DFT (r2SCAN) gives MnGa2Se4 [I-42m] a mean linear thermal expansion coefficient at 300 K within the full quasi-harmonic approximation (r2SCAN) of 8.1 ×10⁻⁶ K⁻¹ and a proportion of the positive part of the thermal expansion coefficient α at 300 K cancelled by phonons with Grüneisen parameter γ < 0, from the r2SCAN functional of 8 %.
DFT (r2SCAN) gives Fe₃Ni₂ [I4/mmm, tetragonal] a mean linear thermal expansion coefficient at 300 K within the full quasi-harmonic approximation (r2SCAN) of 13.3 ×10⁻⁶ K⁻¹, a proportion of the positive part of the thermal expansion coefficient α at 300 K cancelled by phonons with Grüneisen parameter γ < 0, from the r2SCAN functional of 0.00 % and an abs(mean α_L − 21 × 10⁻⁶/K) at 300 K (r²SCAN) of 8.5 ×10⁻⁶ K⁻¹.